Calculated properties

| Compound | Space group | Method | Result |
|---|---|---|---|
| hexagonal LiAl2B6 | P6/mmm, No. 191 | DFT (r2SCAN) | ρ 2.786 g cm⁻³; mean distance to the closest neighbouring atom 1.939 Å; lattice parameter a 5.190 Å; length of lattice vector c 3.214 Å; average of the 12 shortest interatomic distances from the Li site 2.360 Å |
| TiAg2Al | Fm-3m | DFT (r2SCAN) | ρ 7.345 g cm⁻³; mean distance to the closest neighbouring atom 2.773 Å; lattice parameter a 6.405 Å; average of the 8 shortest interatomic distances from the Ag site 2.773 Å |